Relaxed structures from a DFT study of a free-standing (011) film of 8 cation layers cut from polar orthorhombic (Pca21) HfO2; polar axis c, 1×2 cell, with 1 × (OH⁻ added on the positive face and H⁺ added on the negative face) per 74 Å² cell

They can include metastable forms, forms that only their symmetry keeps from distorting, and reference structures, such as a clean host or a free molecule. Many lattices were held, and may come from another functional. Learned potentials proposed many of the starting structures, and made any amorphous part.

A film (2 H, 32 Hf and 65 O atoms), relaxed in r2SCAN+rVV10:
99
Lattice="5.2247 0 0 0 14.2169 0 0 0 29.7" pbc="T T F"
H 0.226 6.123 7.007
O 5.221 6.807 7.632
O 4.558 12.293 8.942
O 1.493 8.987 9.372
O 4.117 1.418 9.457
O 1.385 1.556 9.501
Hf 0.251 7.302 9.481
O 4.216 8.965 9.478
Hf 0.148 13.982 9.718
O 3.612 4.234 9.824
O 0.917 5.157 9.829
Hf 0.2 10.686 9.752
O 1.611 12.292 9.802
Hf 0.102 3.181 9.96
Hf 2.787 1.494 11.036
O 3.996 6.911 10.958
Hf 2.829 8.834 10.96
Hf 2.518 5.235 11.108
O 3.989 13.794 11.23
O 1.424 7.245 11.278
O 4.088 10.692 11.329
O 1.312 14.204 11.506
O 1.68 3.257 11.573
O 1.47 10.391 11.584
Hf 2.459 12.33 11.599
O 4.465 2.607 11.686
O 3.874 5.088 12.819
Hf 5.098 6.957 12.854
O 3.482 8.483 12.993
O 1.283 5.373 13.052
O 3.223 0.963 13.222
Hf 0.193 3.543 13.215
Hf 0.032 10.576 13.225
O 3.736 12.217 13.229
O 1.104 12.384 13.196
Hf 4.994 14.087 13.16
O 0.78 8.628 13.587
O 0.676 1.555 13.795
O 4.015 3.332 14.708
Hf 2.814 5.189 14.695
O 4.521 6.472 14.835
Hf 2.504 8.824 14.843
Hf 2.452 1.727 14.926
O 1.43 3.627 14.939
O 4.062 10.39 14.86
O 1.441 10.635 14.921
Hf 2.746 12.273 15.024
O 4.508 13.536 15.112
O 1.914 6.868 15.354
O 1.891 14.007 15.515
O 3.82 1.573 16.535
O 3.826 8.601 16.493
Hf 5.037 3.404 16.636
Hf 0.16 7.064 16.625
O 3.322 4.659 16.696
O 1.238 8.873 16.697
Hf 5.102 10.457 16.73
Hf 0.165 0.013 16.799
O 1.221 1.856 16.782
O 3.344 11.642 16.875
O 0.72 5.113 17.18
O 0.759 12.213 17.177
O 4.011 6.821 18.213
Hf 2.769 8.738 18.329
O 4.002 13.956 18.319
Hf 2.772 1.647 18.379
Hf 2.438 5.257 18.428
O 1.388 7.123 18.499
Hf 2.413 12.392 18.528
O 1.404 0.038 18.574
O 4.497 2.91 18.589
O 4.537 9.846 18.624
O 1.876 3.334 19.048
O 1.842 10.398 18.998
O 3.806 5.12 20.049
Hf 5.058 6.926 20.037
O 3.817 12.097 20.015
O 3.331 1.079 20.312
O 1.222 5.374 20.321
O 3.299 8.081 20.266
Hf 5.024 13.987 20.279
O 1.259 12.451 20.358
Hf 0.084 3.526 20.464
Hf 0.113 10.6 20.514
O 0.691 1.552 20.797
O 0.71 8.594 20.786
Hf 2.702 5.149 21.816
Hf 2.368 1.705 21.913
O 3.853 3.295 21.909
Hf 2.406 8.772 21.894
O 3.887 10.28 21.919
Hf 2.762 12.282 21.864
O 4.597 6.282 22.047
O 4.524 13.268 22.028
O 1.403 3.603 22.165
O 1.449 10.614 22.152
O 2.126 14.096 22.615
H 0.07 6.474 22.693
O 2.097 6.92 22.668

A film (2 H, 32 Hf and 65 O atoms), relaxed in r2SCAN+rVV10:
99
Lattice="5.2247 0 0 0 14.2169 0 0 0 31.8" pbc="T T F"
H 0.302 6.157 7.024
O 0.051 6.855 7.625
O 1.534 8.988 9.424
O 4.186 1.469 9.534
Hf 0.28 7.305 9.494
O 4.246 8.996 9.49
O 1.447 1.655 9.63
O 1.508 12.308 9.573
O 4.25 12.317 9.633
O 3.653 4.324 9.824
O 0.962 5.217 9.824
Hf 0.315 10.634 9.895
Hf 0.341 14.107 9.897
Hf 0.149 3.271 10.01
O 4.04 6.944 10.973
Hf 2.878 8.809 11.017
Hf 2.553 5.269 11.142
Hf 2.914 1.592 11.166
Hf 2.914 12.364 11.154
O 1.445 7.26 11.297
O 1.775 14.085 11.367
O 4.237 10.487 11.483
O 1.64 10.561 11.526
O 4.365 14.073 11.483
O 1.738 3.354 11.626
O 4.511 2.779 11.733
O 3.878 5.153 12.862
Hf 5.101 7.009 12.885
O 1.288 5.441 13.113
O 3.378 8.337 13.054
O 3.687 12.337 13.13
Hf 0.217 3.628 13.302
Hf 0.077 10.753 13.261
O 1.07 12.496 13.328
O 3.289 1.111 13.381
O 0.734 8.754 13.533
Hf 5.039 14.155 13.496
O 0.755 1.677 13.733
Hf 2.811 5.249 14.725
O 4.043 3.397 14.809
Hf 2.439 8.877 14.818
O 3.955 10.485 14.758
O 4.529 6.52 14.853
Hf 2.617 12.384 14.888
O 1.458 3.682 15.018
O 1.351 10.695 15.014
Hf 2.43 1.791 15.077
O 4.3 13.615 15.307
O 1.892 6.946 15.361
O 1.637 14.077 15.396
O 3.774 8.68 16.438
Hf 0.134 7.095 16.603
Hf 4.977 10.515 16.625
O 3.301 4.802 16.715
O 1.155 8.922 16.74
O 3.713 1.638 16.751
Hf 4.978 3.453 16.751
O 3.194 11.689 16.817
O 1.114 1.908 16.899
Hf 0.151 0.065 17.008
O 0.692 5.189 17.194
O 0.582 12.206 17.3
O 3.978 6.925 18.167
Hf 2.711 8.727 18.278
O 1.835 14.123 18.323
Hf 2.397 5.242 18.45
Hf 2.301 12.174 18.529
O 1.36 7.132 18.57
O 4.378 10.001 18.563
Hf 2.795 1.688 18.743
O 4.353 3.243 18.693
O 4.368 0.125 18.751
O 1.784 3.444 19.087
O 1.703 10.265 19.127
Hf 4.993 6.911 19.947
O 3.461 5.558 20.195
O 3.627 12.193 20.159
O 3.343 8.302 20.254
O 0.946 12.328 20.276
O 1.11 1.389 20.445
Hf 5.095 10.47 20.484
Hf 0.105 3.289 20.598
O 0.888 5.342 20.551
O 3.758 1.68 20.717
Hf 4.989 14.038 20.712
O 0.58 8.473 20.932
Hf 2.388 12.18 21.805
Hf 2.567 5.062 21.918
Hf 2.35 8.779 21.885
O 3.682 10.39 21.993
O 1.586 3.266 22.093
O 4.199 4.036 22.117
Hf 2.37 1.292 22.246
O 1.197 10.559 22.157
O 3.667 13.776 22.208
O 1.17 13.827 22.3
O 2.549 6.963 22.684
O 2.764 1.607 24.119
H 2.602 2.28 24.776

A film (2 H, 32 Hf and 65 O atoms), relaxed in r2SCAN+rVV10:
99
Lattice="5.2247 0 0 0 14.2169 0 0 0 29.7" pbc="T T F"
H 0.277 13.239 6.996
O 0.012 13.921 7.609
O 1.494 1.829 9.416
Hf 0.245 0.151 9.479
O 4.201 1.838 9.461
O 1.443 5.169 9.526
O 4.138 8.553 9.451
O 4.181 5.125 9.588
O 1.396 8.714 9.552
Hf 0.28 6.954 9.806
O 3.613 11.396 9.802
O 0.929 12.283 9.799
Hf 0.261 3.467 9.869
Hf 0.103 10.346 9.955
Hf 2.851 1.654 11.01
O 4.012 14.013 10.962
Hf 2.844 5.203 11.112
Hf 2.855 8.663 11.081
Hf 2.517 12.351 11.13
O 1.419 0.103 11.279
O 1.643 6.951 11.34
O 4.241 6.915 11.352
O 4.222 3.31 11.471
O 1.617 3.422 11.489
O 1.698 10.412 11.581
O 4.479 9.82 11.678
O 3.854 12.224 12.839
Hf 5.078 14.091 12.896
O 3.365 1.183 13.051
O 3.678 5.17 13.059
O 1.268 12.504 13.081
Hf 0.182 10.701 13.242
Hf 0.08 3.597 13.261
O 1.075 5.359 13.316
Hf 5.011 6.988 13.295
O 3.24 8.165 13.262
O 0.737 1.602 13.517
O 0.697 8.715 13.722
O 4.013 10.482 14.74
Hf 2.791 12.333 14.717
Hf 2.446 1.732 14.845
O 3.991 3.34 14.771
Hf 2.653 5.208 14.87
Hf 2.424 8.871 14.945
O 4.512 13.583 14.868
O 1.387 3.543 14.973
O 1.419 10.76 14.964
O 4.38 6.437 15.14
O 1.87 14.009 15.367
O 1.778 6.928 15.475
O 3.771 1.542 16.47
O 3.772 8.704 16.551
O 1.168 1.798 16.707
Hf 5.006 3.4 16.698
Hf 4.999 10.546 16.669
O 3.277 11.799 16.72
Hf 0.113 14.209 16.652
O 3.235 4.561 16.809
Hf 0.107 7.141 16.825
O 1.165 8.986 16.793
O 0.654 5.133 17.215
O 0.673 12.256 17.2
O 3.955 13.976 18.218
Hf 2.709 1.67 18.324
O 3.941 6.877 18.331
Hf 2.714 8.783 18.393
Hf 2.385 12.399 18.444
O 1.335 0.049 18.514
Hf 2.364 5.293 18.495
O 4.471 2.79 18.603
O 1.355 7.168 18.567
O 4.44 10.047 18.608
O 1.789 3.315 19.017
O 1.818 10.475 19.052
O 3.754 5.02 20.01
Hf 5 14.07 20.048
O 3.75 12.264 20.059
O 3.243 1.014 20.264
O 1.199 5.372 20.348
Hf 4.967 6.902 20.286
O 3.274 8.22 20.321
O 1.165 12.514 20.333
Hf 0.052 3.53 20.503
Hf 0.028 10.666 20.48
O 0.646 1.522 20.787
O 0.636 8.69 20.799
Hf 2.644 12.292 21.827
Hf 2.346 1.704 21.891
O 3.824 3.209 21.915
Hf 2.697 5.201 21.854
Hf 2.31 8.841 21.921
O 3.796 10.437 21.919
O 4.463 6.186 22.029
O 1.384 3.542 22.15
O 4.539 13.425 22.057
O 1.347 10.742 22.176
O 2.063 7.015 22.615
H 0.009 13.623 22.704
O 2.039 14.067 22.669
